{"formula": "MnFe2Ni", "sg": "P4/mmm, tetragonal", "case": "+1.6% equibiaxial strain in (001)", "xc": "DFT (PBEsol)", "remark": "doubtful", "cell volume per atom [Å^3/atom]": 10.7}
{"formula": "ordered In0.25Ga0.75P", "sg": "P3m1, trigonal", "xc": "DFT (r2SCAN)", "cell volume per atom [Å^3/atom]": 21.5}
{"formula": "Y5Si3", "sg": "P63/mcm", "xc": "DFT (PBEsol)", "DOS near EF (about ±0.4 eV) [states/eV per atom]": 0.680}
{"formula": "Ti2ZrMoSe8", "sg": "C2/m, monoclinic", "case": "+3% equibiaxial strain in (100)", "xc": "hybrid DFT (HSE06)", "magnetic moment [Bohr magnetons per atom]": 0.17}
{"formula": "Ga2Al4As5P", "sg": "P3m1", "xc": "DFT (r2SCAN)", "ΔEf [eV atom⁻¹]": -0.58}
{"formula": "chalcopyrite CuTlTe2", "lab value": "CuTlTe2 (phase not stated): formation enthalpy -72.6 kJ/mol (298 K, EMF)", "xc": "DFT (r2SCAN)", "ΔEf [eV atom⁻¹]": -0.18}
{"formula": "NpN2", "sg": "Fm-3m, cubic", "xc": "DFT (LDA)", "bulk modulus B [GPa]": 280}
{"formula": "Li2MgCl2Br2", "sg": "Cmmm, orthorhombic", "xc": "DFT (r2SCAN)", "cell volume per atom [Å^3/atom]": 21.6}
{"formula": "Zn2HfZrN4", "sg": "P2/m, monoclinic", "xc": "LDA+U", "cell volume per atom [Å^3/atom]": 10.4}
{"formula": "TlLaIn2Cl6", "sg": "R3, rhombohedral", "xc": "DFT (PBEsol)", "remark": "doubtful", "electron effective mass m* [m_0]": 2.43}
{"formula": "PdPt3Si8", "sg": "Pm-3m, cubic", "xc": "DFT (r2SCAN)", "calculated VBM–CBM gap [eV]": 0.00}
{"formula": "HgInTeI", "sg": "P3m1, trigonal", "case": "+0.8% equibiaxial strain in (0001)", "xc": "rVV10", "electron effective mass m* [m_0]": 0.17}